- the gas-phase dissociative electron attachment e⁻ + WOCl4(NHMe2) → WOCl3(NHMe2)⁻ + Cl: ωB97M-V//ωB97X-D3(BJ) (remark: not checked against measurements; far from the other functionals; a ground state's spin is unsure) thermodynamic threshold (T = 0 K) 0.51 eV
- metallic rhodium (Fm-3m, cubic), under a constant hydrostatic pressure of 4 GPa, in shear on (111) along [11-2], other stresses relaxed, stress and strain counted from the hydrostatic state: r2SCAN true shear stress τ at γ = 1.4% 2.08 GPa, true shear stress τ at γ = 3.5% 4.98 GPa, true shear stress τ at γ = 7% 9.07 GPa, true shear stress τ at γ = 10.5% 11.9 GPa, true shear stress τ at γ = 12.2% 12.7 GPa, true shear stress τ at γ = 14% 13.0 GPa
- interstitial H in amorphous InGaZnO4 (cooled at 270 K/ps), 168-atom sample no. 1: HISS (remark: a learned potential made the glass; not checked against measurements) energy below the CB edge at which the formation energies of the most stable +1 site and the most stable -1 site cross (hydride only for charge -1) -0.41 eV, thermodynamic (+1/-1) level measured downwards from the conduction band minimum, with the site optimized separately for each charge state -0.27 eV
- elementary step cyclo[CH₂CH₂CH₂CH₂CH₂]* → cyclo[CH₂CH₂CH₂CH₂CH]* + H* on the Mo(110) surface: optB88-vdW//rev-vdW-DF2 (remark: not checked against measurements) reaction energy E_rxn, non-interacting separate adsorbates -0.52 eV
- In-Ga-Zn oxide (amorphous, 1:3:2 metal atomic ratio), O atom (bonded to 2 Ga and 1 Zn; 2.97 Å from the defect) at an O vacancy (charge 0; the missing O was bonded to 3 Ga; nearest metals Ga at 1.4 Å, Ga at 1.7 Å, Ga at 2.1 Å, Ga at 3.5 Å and Ga at 3.5 Å): LAK on r2SCAN geometries (remark: such values missed their lab check; a learned potential made the glass) ¹⁷O NMR quadrupolar coupling parameter C_Q 4.95 MHz
- Ta (Im-3m): r2SCAN unrelaxed bulk modulus (homogeneous strain, fixed internal coordinates) 202 GPa
- bare Si(100), with buckled dimers (p(2×2)), etch step (*Si)2(*SiBr)SiBr → (*Si)2SiBr2 + *Si (Br moving from its neighbour; once the site has reacted with 1 Br2), 1.18 nm² cell: HSE06-D3(BJ)//r2SCAN+rVV10 (remark: r2SCAN+rVV10 missed its lab check on barriers) activation energy 1.72 eV
- bare Ru(0001), surface Ru atom (bonded to 9 Ru, and to O and C of the adsorbate; level with the adsorbate-free surface's top heavy atom) beside reacted CoCp(CO)2 (split into C6H5CoO (on Ru) and CO (on Ru)), coverage 0.99 per nm²: r2SCAN+rVV10 (remark: other products may be lower) minimum bond distance r_min(Ru–Ru) 2.57 Å, upper end of the Ru–Ru bond-length range 2.77 Å, Ru(surface)-O(adsorbate) bond distance 2.19 Å, Ru(surface)-C(adsorbate) bond distance 2.29 Å
- amorphous TiO₂ surface bearing 4.1 OH groups per nm², reaction [C2H5O]* + Ru(EtCp)2 → EtCp* + [C2H5O]Ru(EtCp) (Ru(EtCp)2 = bis(ethylcyclopentadienyl)ruthenium) at a full inhibitor layer of ethanol (bound by EtOH + OH* → C2H5O* + H2O; 4.1 per nm²), less one molecule per cell,, 1.46 nm² cell: optB88-vdW//r2SCAN+rVV10 (remark: not checked against measurements; one patch of a glass that a learned potential made; the separated products may be too high) reaction energy between isolated reactants and isolated products 2.22 eV
- amorphous HfO₂ bearing 6.7 OH groups per square nanometer, C atom (in C3H7Cl2Si; bonded to 2 H and 2 C) of reacted Si(nPr)Cl3 (split into C3H7Cl2Si (on O) and Cl (on Hf)), coverage 0.84 per nm²: r2SCAN ΔSCF on r2SCAN+rVV10 geometries (remark: not checked against measurements; one small patch, and a learned potential made the glass; other products may be lower) core-level C 1s binding-energy shift (relative to C bonded to 2 H and 2 C in gaseous Si(nPr)Cl3) -1.46 eV, initial-state part of the C 1s shift (relative to C bonded to 2 H and 2 C in gaseous Si(nPr)Cl3) -0.76 eV, final-state (screening) part of the C 1s shift (relative to C bonded to 2 H and 2 C in gaseous Si(nPr)Cl3) -0.70 eV
- W (110), bare, reaction [C5H13O2Si]* + Mo(CO)6 → [C5H13O2Si]Mo(CO)5* + CO at a full inhibitor layer of trimethoxy(propyl)silane (bound by Si(nPr)(OMe)3 → SiC5H13O2* + CH2O* + ½ H2; 2.0 per nm²), 1.48 nm² cell: r2SCAN+rVV10 (remark: an unconfirmed saddle) transition-state Mo–O distance (reacting atoms) 3.28 Å, transition-state Mo–C distance (reacting atoms) 3.20 Å
- a-SiO₂ (4.1 F/nm²), etch step (*O)2SiF2 + H(g) → (*O)SiHF2 + *O• (H• breaking the Si-O back bond, from the Si side), at a site with one Si that starts bonded to F at 1.56, F at 1.58, O at 1.60 and O at 1.61 Å, whose 1.60 Å bond breaks, 1.45 nm² cell: transition-state theory on HSE06-D3(BJ)//r2SCAN+rVV10 (remark: this method missed its lab check on barriers; a lower path may exist; one patch of a glass that a learned potential made; one site of one small amorphous model; semilocal DFT tends to lower or remove radicals' barriers; the surface is metastable, as it has a lower form) log10(r/s⁻¹) for barrier crossing per vacant site from the gas at 1 Torr and 25 °C -40.0, log10(r/s⁻¹) for barrier crossing per vacant site from the gas at 1 Torr and 250 °C -20.5, log10(r/s⁻¹) for barrier crossing per vacant site from the gas at 1 Torr and 600 °C -10.2
- reaction HI* → H* + I* on Mo/N-terminated β-Mo2N(001): rev-vdW-DF2 (remark: this method missed its lab check) energy barrier for the surface reaction from the adsorbed initial state 0.13 eV, apparent activation barrier, referenced to the gas-phase reactant -0.69 eV
- α-aluminium oxide (R-3c, rhombohedral), fluorine at the oxygen position complexed with nitrogen at the oxygen position, charge 0: r2SCAN (remark: such values missed their lab check) initial-state O 1s core-level binding energy shift relative to the pristine crystal for an atom 3.5 Å from the defect center 0.13 eV, initial-state O 1s core-level binding energy shift relative to the pristine crystal for an atom 4.0 Å from the defect center 0.08 eV, initial-state O 1s core-level binding energy shift relative to the pristine crystal for an atom 4.7 Å from the defect center 0.21 eV
- a-SiCN:H with 39 at.% H (modeled as Si₃₆N₂₂C₂₈H₅₄), reaction Si-N + H2O → Si-OH + H-N of one molecule with one Si-N bond, at one 1.72 Å bond picked as typical, with the attacked Si bonded to 3 N and 1 C, and the leaving N to 1 H and 2 Si at angles of 118° and 128° to the bond, with the molecule beside it, before it reacts: r2SCAN+rVV10 (remark: the glass is a bond-switching model) distance between the attacked Si and the leaving N 1.72 Å, distance between the attacked Si and the O of the molecule 5.67 Å, O–H distance (O from the molecule, H the transferred atom) 0.97 Å, distance between the leaving-group nitrogen and the transferring hydrogen 4.90 Å
- the gas-phase ligand exchange SiCl(CH3)3 + AlH3 → SiHCl(CH3)2 + AlH2(CH3): r2SCAN-D4//ωB97X-D3(BJ) (remark: not checked against measurements) Δ‡H at 298 K (singlet PES, referenced to separated reactants) 76.7 kJ mol⁻¹